We ran PET-MAD-S 1.6 (machine-learned potential) on cubic Y4Ir7Pb6 (Im-3m, No. 229) (uniaxial [001] strain of +0.5%) and found that its E_strain is 0.243 meV per atom and its applied uniaxial stress (σ > 0 for tension) is 0.809 GPa.
When monoclinic Ba3SrMg2Si4O14 (Cm, No. 8) (uniaxial [010] strain of +2%) is calculated with PET-OMAD-S (machine-learned potential), the E_strain is 2.159 meV per atom and the applied uniaxial stress (σ > 0 for tension) is 2.385 GPa.